Relaxed structures from a DFT study of interstitial Ge at the 30° Shockley partial in Si (Fd-3m)

They can include metastable forms and reference structures, such as a clean host or a free molecule. Learned potentials proposed many of the starting structures, and made any amorphous part.

The defect in the perfect supercell (GeSi576, charge -1), relaxed in r2SCAN:
577
Lattice="20.0042 -18.8602 0 20.0042 18.8602 0 0 0 15.3993" pbc="T T T"
Si 20.004 -16.506 0.003
Si 22.225 -15.724 0.002
Si 22.22 -13.368 0.002
Si 15.564 -13.349 0.002
Si 17.786 -12.569 0.002
Si 24.44 -12.59 0.002
Si 11.114 -10.215 0.002
Si 17.783 -10.213 0.002
Si 24.431 -10.236 0.001
Si 26.652 -9.468 0.003
Si 13.336 -9.43 0.002
Si 20.005 -9.429 0.002
Si 13.335 -7.073 0.002
Si 20 -7.072 0.001
Si 26.544 -7.119 0.003
Si 8.892 -6.287 0.002
Si 15.557 -6.288 0.002
Si 22.22 -6.286 0.001
Si 8.893 -3.93 0.002
Si 15.559 -3.931 0.002
Si 22.221 -3.929 0.004
Si 28.792 -3.857 0.022
Si 35.584 -3.937 0.022
Si 4.449 -3.144 0.002
Si 11.115 -3.145 0.002
Si 17.78 -3.145 0.002
Si 24.442 -3.141 0.004
Si 4.447 -0.787 0.002
Si 11.115 -0.788 0.002
Si 17.782 -0.788 0.001
Si 24.447 -0.783 0.003
Si 37.789 -0.787 0.004
Si 31.119 -0.65 0.005
Si 0.002 -0.002 0.003
Si 6.67 -0.002 0.002
Si 13.338 -0.004 0.001
Si 20.004 -0.001 0.002
Si 26.667 0.007 0.005
Si 33.369 0.031 0.004
Si 6.669 2.354 0.002
Si 13.339 2.353 0.002
Si 20.005 2.357 0.001
Si 26.67 2.363 0.005
Si 33.353 2.382 0.001
Si 8.892 3.139 0.002
Si 15.561 3.139 0.001
Si 22.227 3.143 0.002
Si 28.892 3.15 0.002
Si 35.575 3.158 0.003
Si 8.892 5.496 0.003
Si 15.562 5.496 0.001
Si 22.227 5.501 0.001
Si 28.894 5.506 0.002
Si 11.118 6.273 0.007
Si 17.783 6.285 0.001
Si 24.449 6.288 0.002
Si 31.118 6.289 0.002
Si 11.127 8.627 0.021
Si 17.784 8.642 0.001
Si 24.45 8.645 0.002
Si 13.353 9.404 0.007
Si 20.006 9.429 0.001
Si 26.673 9.432 0.002
Si 20.009 11.786 0.001
Si 26.674 11.789 0.002
Si 15.589 12.565 0.008
Si 22.231 12.573 0.001
Si 22.231 14.93 0.003
Si 17.795 15.715 0.008
Si 28.757 -6.392 0.092
Si 31.172 -2.979 0.091
Si 18.895 -15.716 1.928
Si 18.892 -13.359 1.928
Si 25.558 -13.365 1.927
Si 14.448 -12.57 1.928
Si 21.114 -12.575 1.928
Si 14.447 -10.214 1.927
Si 21.112 -10.218 1.928
Si 27.78 -10.225 1.93
Si 10.002 -9.429 1.927
Si 16.67 -9.43 1.927
Si 23.333 -9.434 1.928
Si 10.003 -7.072 1.926
Si 16.667 -7.073 1.927
Si 23.312 -7.075 1.936
Si 12.224 -6.287 1.926
Si 18.889 -6.288 1.927
Si 32.194 -6.262 1.855
Si 5.559 -3.929 1.927
Si 12.225 -3.93 1.926
Si 18.89 -3.931 1.927
Si 25.538 -3.929 1.938
Si 7.781 -3.144 1.927
Si 14.448 -3.146 1.926
Si 21.111 -3.144 1.929
Si 34.476 -3.136 1.944
Si 1.114 -0.787 1.928
Si 7.781 -0.787 1.927
Si 14.449 -0.789 1.926
Si 21.115 -0.787 1.927
Si 27.775 -0.763 1.938
Si 34.458 -0.78 1.931
Si 3.336 -0.001 1.927
Si 10.003 -0.003 1.927
Si 16.671 -0.003 1.926
Si 23.337 0.001 1.929
Si 36.68 0.005 1.928
Si 3.334 2.355 1.927
Si 10.004 2.354 1.927
Si 16.672 2.354 1.926
Si 23.338 2.358 1.927
Si 29.999 2.383 1.937
Si 36.678 2.362 1.928
Si 5.557 3.139 1.927
Si 12.228 3.135 1.928
Si 18.894 3.141 1.926
Si 25.559 3.147 1.93
Si 32.23 3.15 1.929
Si 12.23 5.489 1.931
Si 18.895 5.499 1.926
Si 25.561 5.504 1.927
Si 32.229 5.506 1.928
Si 7.777 6.279 1.927
Si 14.453 6.274 1.93
Si 21.117 6.286 1.926
Si 27.782 6.291 1.927
Si 14.455 8.628 1.934
Si 21.118 8.643 1.926
Si 27.784 8.647 1.926
Si 10.003 9.404 1.943
Si 16.674 9.427 1.927
Si 23.34 9.43 1.926
Si 16.688 11.786 1.935
Si 23.341 11.788 1.926
Si 18.906 12.572 1.931
Si 25.563 12.574 1.926
Si 18.905 14.93 1.932
Si 21.124 15.716 1.93
Si 29.981 -7.107 1.959
Si 25.527 -6.286 1.95
Si 32.254 -3.894 1.96
Si 27.749 -3.118 1.997
Si 29.993 0.033 1.952
Si 13.337 9.438 3.844
Si 13.319 11.8 3.803
Si 15.551 12.57 3.845
Si 20.006 -16.503 3.853
Si 22.229 -15.718 3.852
Si 15.558 -13.359 3.852
Si 22.227 -13.361 3.852
Si 17.781 -12.574 3.852
Si 24.449 -12.576 3.852
Si 11.113 -10.213 3.852
Si 17.779 -10.217 3.852
Si 24.447 -10.219 3.852
Si 13.336 -9.429 3.852
Si 20.001 -9.432 3.853
Si 26.669 -9.434 3.853
Si 13.335 -7.073 3.851
Si 19.992 -7.075 3.856
Si 26.665 -7.076 3.856
Si 8.892 -6.287 3.851
Si 15.556 -6.288 3.851
Si 22.209 -6.288 3.86
Si 28.888 -6.294 3.872
Si 8.893 -3.93 3.851
Si 15.558 -3.932 3.851
Si 22.216 -3.93 3.858
Si 28.904 -3.935 3.878
Si 35.581 -3.933 3.86
Si 4.451 -3.143 3.853
Si 11.115 -3.145 3.851
Si 17.78 -3.146 3.852
Si 24.436 -3.143 3.863
Si 31.122 -3.135 3.873
Si 4.448 -0.786 3.852
Si 11.115 -0.788 3.851
Si 17.782 -0.789 3.85
Si 24.446 -0.784 3.855
Si 31.118 -0.778 3.857
Si 37.79 -0.786 3.853
Si 0.003 0 3.853
Si 6.671 -0.002 3.852
Si 13.338 -0.006 3.852
Si 20.004 -0.001 3.852
Si 26.666 0.013 3.864
Si 33.342 0.003 3.853
Si 6.67 2.355 3.852
Si 13.34 2.35 3.852
Si 20.005 2.356 3.851
Si 26.668 2.369 3.859
Si 33.341 2.361 3.853
Si 8.893 3.14 3.852
Si 15.562 3.136 3.852
Si 22.227 3.143 3.852
Si 35.564 3.144 3.853
Si 28.889 3.16 3.861
Si 8.893 5.497 3.852
Si 15.564 5.492 3.853
Si 22.228 5.501 3.851
Si 28.892 5.513 3.856
Si 11.119 6.274 3.856
Si 17.784 6.284 3.851
Si 24.45 6.289 3.852
Si 31.118 6.29 3.853
Si 11.123 8.629 3.859
Si 17.785 8.642 3.851
Si 24.451 8.646 3.851
Si 20.008 9.429 3.851
Si 26.673 9.433 3.851
Si 20.015 11.786 3.853
Si 26.675 11.789 3.85
Si 22.235 12.574 3.853
Si 22.235 14.931 3.853
Si 17.795 15.716 3.857
Si 32.234 -6.291 5.748
Si 18.893 -15.717 5.777
Si 18.892 -13.36 5.777
Si 25.562 -13.361 5.777
Si 14.446 -12.573 5.777
Si 21.115 -12.575 5.777
Si 14.446 -10.216 5.777
Si 21.113 -10.218 5.777
Si 27.786 -10.218 5.777
Si 10.001 -9.428 5.777
Si 16.668 -9.431 5.777
Si 23.336 -9.432 5.777
Si 10.002 -7.072 5.776
Si 16.663 -7.074 5.777
Si 23.331 -7.074 5.778
Si 30.011 -7.075 5.783
Si 12.223 -6.287 5.776
Si 18.883 -6.288 5.779
Si 25.554 -6.288 5.779
Si 5.562 -3.928 5.776
Si 12.224 -3.93 5.776
Si 18.888 -3.931 5.779
Si 25.56 -3.93 5.78
Si 32.232 -3.933 5.783
Si 7.784 -3.144 5.776
Si 14.447 -3.147 5.776
Si 21.109 -3.144 5.782
Si 27.784 -3.144 5.793
Si 34.456 -3.145 5.777
Si 1.115 -0.786 5.777
Si 7.782 -0.787 5.777
Si 14.449 -0.791 5.776
Si 21.114 -0.786 5.778
Si 27.784 -0.785 5.781
Si 34.454 -0.787 5.777
Si 3.337 0 5.777
Si 10.004 -0.002 5.776
Si 16.672 -0.006 5.775
Si 23.336 0.001 5.779
Si 30.005 0.007 5.779
Si 36.676 0 5.777
Si 16.674 2.349 5.774
Si 3.336 2.357 5.777
Si 10.005 2.355 5.776
Si 23.337 2.359 5.778
Si 30.004 2.364 5.779
Si 36.675 2.357 5.777
Si 5.559 3.142 5.777
Si 12.229 3.135 5.777
Si 18.894 3.141 5.775
Si 25.558 3.149 5.782
Si 32.228 3.146 5.778
Si 12.23 5.49 5.778
Si 18.896 5.498 5.774
Si 25.559 5.506 5.779
Si 32.228 5.503 5.777
Si 7.781 6.284 5.776
Si 14.45 6.284 5.772
Si 21.118 6.285 5.775
Si 27.78 6.296 5.779
Si 14.449 8.644 5.766
Si 21.12 8.643 5.775
Si 27.782 8.651 5.778
Si 10.005 9.426 5.776
Si 16.672 9.429 5.773
Si 23.341 9.431 5.776
Si 16.671 11.787 5.767
Si 23.347 11.788 5.775
Si 18.896 12.572 5.773
Si 25.567 12.575 5.776
Si 18.905 14.93 5.779
Si 21.125 15.717 5.779
Si 20.006 -16.503 7.701
Si 22.229 -15.718 7.701
Si 15.558 -13.36 7.702
Si 22.228 -13.36 7.701
Si 17.781 -12.575 7.701
Si 24.45 -12.575 7.701
Si 11.112 -10.215 7.702
Si 17.78 -10.217 7.701
Si 24.449 -10.217 7.701
Si 13.335 -9.43 7.701
Si 20.002 -9.432 7.701
Si 26.672 -9.431 7.7
Si 13.332 -7.073 7.702
Si 19.997 -7.074 7.7
Si 26.67 -7.073 7.701
Si 8.893 -6.286 7.702
Si 15.553 -6.289 7.702
Si 22.217 -6.288 7.7
Si 28.894 -6.286 7.699
Si 8.893 -3.93 7.702
Si 15.555 -3.932 7.701
Si 22.226 -3.93 7.703
Si 28.893 -3.928 7.718
Si 35.571 -3.93 7.7
Si 4.453 -3.143 7.701
Si 11.115 -3.145 7.702
Si 17.776 -3.146 7.702
Si 24.45 -3.144 7.706
Si 31.116 -3.143 7.699
Si 4.449 -0.786 7.701
Si 11.116 -0.788 7.701
Si 17.781 -0.789 7.701
Si 24.449 -0.786 7.703
Si 31.117 -0.784 7.702
Si 37.789 -0.786 7.701
Si 0.003 0 7.701
Si 6.671 -0.001 7.701
Si 13.339 -0.007 7.701
Si 20.002 0 7.702
Si 26.672 -0.001 7.707
Si 33.341 0 7.701
Si 13.341 2.348 7.7
Si 6.671 2.356 7.701
Si 20.004 2.357 7.701
Si 26.671 2.358 7.704
Si 33.34 2.358 7.702
Si 8.893 3.14 7.701
Si 15.562 3.135 7.697
Si 22.225 3.144 7.702
Si 35.563 3.143 7.702
Si 28.892 3.152 7.701
Si 8.893 5.498 7.7
Si 15.565 5.491 7.692
Si 22.227 5.502 7.701
Si 28.892 5.508 7.701
Si 11.117 6.279 7.699
Si 17.785 6.284 7.698
Si 24.448 6.292 7.702
Si 31.117 6.288 7.702
Si 11.117 8.637 7.699
Si 17.786 8.641 7.696
Si 24.45 8.648 7.701
Si 13.338 9.426 7.693
Si 20.009 9.429 7.698
Si 26.672 9.435 7.702
Si 13.338 11.786 7.672
Si 20.015 11.786 7.692
Si 26.675 11.791 7.702
Si 15.563 12.573 7.693
Si 22.236 12.574 7.698
Si 22.237 14.931 7.701
Si 17.789 15.716 7.7
Si 18.894 -15.717 9.626
Si 18.893 -13.36 9.626
Si 25.562 -13.362 9.626
Si 14.447 -12.573 9.626
Si 21.115 -12.575 9.626
Si 14.446 -10.216 9.626
Si 21.113 -10.218 9.625
Si 27.784 -10.22 9.624
Si 10.002 -9.428 9.626
Si 16.668 -9.431 9.626
Si 23.336 -9.432 9.625
Si 10.002 -7.071 9.627
Si 16.664 -7.074 9.625
Si 23.328 -7.074 9.622
Si 30.004 -7.082 9.611
Si 12.224 -6.287 9.627
Si 18.885 -6.288 9.624
Si 25.548 -6.286 9.619
Si 32.225 -6.284 9.586
Si 5.56 -3.929 9.627
Si 12.225 -3.93 9.627
Si 18.887 -3.931 9.624
Si 25.566 -3.929 9.629
Si 32.237 -3.925 9.612
Si 7.782 -3.144 9.627
Si 14.447 -3.146 9.627
Si 21.108 -3.144 9.623
Si 34.459 -3.142 9.623
Si 1.116 -0.786 9.626
Si 7.781 -0.787 9.626
Si 14.449 -0.789 9.627
Si 21.114 -0.786 9.626
Si 27.784 -0.791 9.63
Si 34.455 -0.785 9.625
Si 3.337 0 9.626
Si 10.004 -0.003 9.626
Si 16.671 -0.003 9.626
Si 23.336 0.001 9.626
Si 30 0.012 9.62
Si 36.678 0 9.626
Si 3.336 2.357 9.626
Si 10.004 2.353 9.625
Si 16.672 2.354 9.624
Si 23.337 2.359 9.626
Si 30.003 2.367 9.623
Si 36.676 2.358 9.626
Si 5.559 3.142 9.626
Si 12.229 3.133 9.623
Si 18.894 3.142 9.626
Si 25.558 3.15 9.624
Si 32.228 3.146 9.626
Si 12.231 5.488 9.62
Si 18.895 5.499 9.624
Si 25.56 5.506 9.625
Si 32.228 5.503 9.626
Si 7.781 6.283 9.625
Si 14.455 6.269 9.616
Si 21.117 6.286 9.625
Si 27.781 6.294 9.624
Si 14.458 8.623 9.606
Si 21.118 8.644 9.624
Si 27.783 8.65 9.625
Si 10.004 9.422 9.622
Si 16.677 9.425 9.621
Si 23.34 9.431 9.626
Si 16.694 11.785 9.607
Si 23.342 11.788 9.625
Si 18.911 12.572 9.616
Si 25.563 12.575 9.626
Si 18.907 14.93 9.621
Si 21.126 15.717 9.624
Si 27.795 -3.152 9.655
Si 13.403 11.74 11.439
Si 24.447 -10.221 11.55
Si 20.001 -9.432 11.55
Si 26.668 -9.437 11.548
Si 19.994 -7.075 11.547
Si 26.654 -7.081 11.537
Si 22.211 -6.288 11.544
Si 28.873 -6.303 11.52
Si 22.216 -3.93 11.547
Si 35.586 -3.93 11.537
Si 24.436 -3.143 11.543
Si 31.125 -3.119 11.521
Si 24.447 -0.784 11.549
Si 31.119 -0.767 11.538
Si 26.667 0.012 11.544
Si 33.345 0.006 11.549
Si 26.669 2.368 11.548
Si 15.561 3.138 11.549
Si 28.89 3.158 11.545
Si 8.892 5.495 11.55
Si 15.563 5.494 11.547
Si 28.892 5.512 11.548
Si 11.12 6.269 11.545
Si 17.784 6.284 11.549
Si 11.122 8.621 11.536
Si 17.785 8.641 11.548
Si 13.35 9.392 11.531
Si 20.008 9.429 11.549
Si 20.011 11.786 11.547
Si 15.598 12.573 11.532
Si 17.8 15.716 11.546
Si 20.006 -16.503 11.551
Si 22.228 -15.719 11.551
Si 15.559 -13.357 11.551
Si 22.226 -13.362 11.55
Si 17.782 -12.574 11.551
Si 24.448 -12.579 11.55
Si 11.114 -10.214 11.551
Si 17.78 -10.217 11.55
Si 13.336 -9.429 11.551
Si 13.335 -7.073 11.551
Si 8.892 -6.287 11.552
Si 15.557 -6.288 11.551
Si 8.893 -3.93 11.552
Si 15.559 -3.931 11.551
Si 28.915 -3.944 11.592
Si 4.449 -3.144 11.552
Si 11.114 -3.145 11.552
Si 17.78 -3.145 11.551
Si 4.447 -0.787 11.551
Si 11.115 -0.788 11.551
Si 17.782 -0.788 11.551
Si 37.791 -0.785 11.55
Si 0.004 0 11.551
Si 6.67 -0.003 11.551
Si 13.338 -0.004 11.551
Si 20.004 -0.001 11.551
Si 6.669 2.354 11.55
Si 13.338 2.353 11.551
Si 20.005 2.357 11.551
Si 33.343 2.362 11.551
Si 8.892 3.138 11.55
Si 22.227 3.144 11.551
Si 35.566 3.146 11.551
Si 22.227 5.501 11.55
Si 24.449 6.288 11.551
Si 31.118 6.29 11.55
Si 24.45 8.645 11.551
Si 26.672 9.432 11.551
Si 26.673 11.789 11.551
Si 22.232 12.573 11.55
Si 22.231 14.931 11.551
Si 29.962 -7.164 13.4
Si 32.377 -6.391 13.399
Si 32.301 -3.858 13.4
Si 18.898 -15.713 13.476
Si 18.894 -13.356 13.475
Si 25.554 -13.371 13.476
Si 14.448 -12.571 13.476
Si 21.116 -12.574 13.475
Si 14.447 -10.214 13.476
Si 21.113 -10.217 13.475
Si 27.768 -10.238 13.473
Si 10.002 -9.429 13.476
Si 16.67 -9.43 13.476
Si 23.334 -9.433 13.473
Si 10.002 -7.072 13.476
Si 16.667 -7.073 13.476
Si 23.318 -7.074 13.467
Si 12.224 -6.287 13.476
Si 18.889 -6.287 13.475
Si 25.532 -6.283 13.452
Si 5.559 -3.929 13.476
Si 12.225 -3.93 13.476
Si 18.891 -3.93 13.476
Si 25.537 -3.923 13.47
Si 7.781 -3.144 13.476
Si 14.448 -3.145 13.476
Si 21.113 -3.144 13.476
Si 27.747 -3.118 13.466
Si 34.532 -3.119 13.481
Si 1.112 -0.788 13.476
Si 7.781 -0.787 13.476
Si 14.449 -0.789 13.476
Si 21.115 -0.786 13.476
Si 27.77 -0.766 13.471
Si 34.467 -0.764 13.474
Si 3.334 -0.003 13.476
Si 10.004 -0.002 13.476
Si 16.671 -0.003 13.475
Si 23.338 0 13.475
Si 29.992 0.026 13.453
Si 36.687 0.011 13.477
Si 3.332 2.352 13.476
Si 10.004 2.355 13.476
Si 16.672 2.354 13.475
Si 23.338 2.358 13.476
Si 30.001 2.378 13.468
Si 36.682 2.367 13.476
Si 5.554 3.135 13.476
Si 12.227 3.138 13.476
Si 18.894 3.142 13.475
Si 25.56 3.146 13.476
Si 32.23 3.149 13.474
Si 12.228 5.495 13.476
Si 18.895 5.499 13.475
Si 25.561 5.503 13.476
Si 32.23 5.506 13.475
Si 7.773 6.27 13.477
Si 14.452 6.278 13.472
Si 21.117 6.286 13.475
Si 27.782 6.291 13.476
Si 14.455 8.634 13.471
Si 21.118 8.643 13.475
Si 27.783 8.647 13.476
Si 10.005 9.346 13.479
Si 16.676 9.426 13.473
Si 23.339 9.431 13.476
Si 16.681 11.783 13.472
Si 23.341 11.788 13.476
Si 18.901 12.571 13.472
Si 25.563 12.574 13.476
Si 18.898 14.929 13.477
Si 21.12 15.715 13.477
Ge 30.647 -5.168 14.588
Si 13.383 11.753 15.391
